Simulation summary

Formula	Symmetry	Functional	Remark	Result
BaScIn2	P4/mmm	HSE06	without LO-TO splitting	highest optical phonon frequency at Γ 162 cm^-1
Pt2Ni2CuRu3	Fmmm	PET-OMat-S (machine-learned potential)	-	E_form 0.12 eV per atom
MnCdSe2	R-3m	HSE06	-	total magnetic moment per atom 0.82 μ_B/atom
AlIn3P2AsSb	P1	MACE-MPA-0+D3(BJ) (machine-learned potential)	without LO-TO splitting	highest optical phonon frequency at Γ 416 cm^-1